formula & symmetry & system & functional & electronic density of states near the Fermi level (within about 0.4 eV) [states/eV per atom] \\
\hline
HfNb2WN4 & P-6m2 & neutral W vacancy, 32-atom cell & SOGGA11 & 0.303 \\
tetragonal RuO2 (ruthenium oxide) & #136 & - & SOGGA & 0.681 \\